wurtzite AlN (P63mc), Ca on Al's site next to Ti on Al's site, charge -1, spin 1/2, about Cs symmetry, nucleus: Al with 4 N at 1.84 to 1.90 Å, 3.16 Å from the atom with the most spin, mean of 2 alike | HSE (remark: the isotropic part lacks core polarization) | smallest-magnitude principal value of the ²⁷Al hyperfine tensor: 8.35 MHz | ²⁷Al principal hyperfine constant A$_{ii}$ (middle in magnitude): 8.59 MHz | principal ²⁷Al hyperfine coupling of largest magnitude: 11.4 MHz
α-Al2O3 (R-3c), Ca on Al's site next to F on O's site, charge +2, spin 1, about C1 symmetry, nucleus: Al with 6 O at 1.80 to 2.04 Å, 6.44 Å from the atom with the most spin | HSE (remark: the isotropic part lacks core polarization) | smallest-magnitude principal value of the ²⁷Al hyperfine tensor: -7.23 MHz | ²⁷Al principal hyperfine constant A$_{ii}$ (middle in magnitude): -7.61 MHz | principal ²⁷Al hyperfine coupling of largest magnitude: -8.42 MHz